r2SCAN run on amorphous Ga-Zn mixed oxide with a molar Ga-to-Zn ratio of 5:1, O atom (bonded to 2 Ga and 1 Zn; 3.39 Å from the defect) at an O vacancy holding two H (charge 0; as two H on metals; the missing O was bonded to 3 Ga; nearest metals Ga at 1.7 Å, Ga at 1.9 Å, Ga at 2.3 Å, Ga at 3.3 Å and Ga at 3.4 Å) (remark: not checked against measurements; a learned potential made the glass; with the core hole its sign may differ) finished: initial-state O 1s binding energy relative to the average for oxygen in the defect-free film = 0.27 eV, initial-state O 1s core-level binding energy shift relative to the same atom in the defect-free structure = 0.00 eV
binary-encounter-Bethe (BEB) theory on G0W0 levels//ωB97X-D3(BJ) run on gaseous W(O)Me, name: methyloxotungsten (remark: not checked against measurements) finished: total electron-impact ionization cross section at the peak = 10.7 Å², energy of the electron-impact ionisation cross-section maximum = 72 eV